Within rev-vdW-DF2, chlorine-assisted abstraction H2O* + Cl* → HCl* + OH* on Rh(111) precovered with 6.0 Cl per nm² (slab area 1.01 × 10⁻¹⁴ cm² per cell) (remark: this method missed its lab check on clean surfaces' barriers; the barrier may be too high, as the path starts above the reactants' lowest state) is found to have an activation energy relative to the separately adsorbed reactants of 1.46 eV and an Ea of the reverse step, with the products adsorbed apart as the reference of 0.19 eV. the conversion of adsorbed CHC and adsorbed oxygen into adsorbed C2 and adsorbed OH on Ru(0001) was studied in RPBE//rev-vdW-DF2, where its activation energy relative to the separately adsorbed reactants equals 2.10 eV. Within optB88-vdW//rev-vdW-DF2, the reaction N(CH3)2* + CH3OH* → HN(CH3)2* + CH3O* on W(110) (remark: the same calculation in rev-vdW-DF2 missed its lab check) is found to have an activation energy relative to the separately adsorbed reactants of 0.43 eV. Within r²SCAN+rVV10//rev-vdW-DF2, the conversion of adsorbed CH2C(O)O and adsorbed oxygen into adsorbed CHC(O)O and adsorbed OH on Mo(110) (remark: the same calculation in rev-vdW-DF2 missed its lab check) is found to have an activation energy relative to the separately adsorbed reactants of 1.69 eV.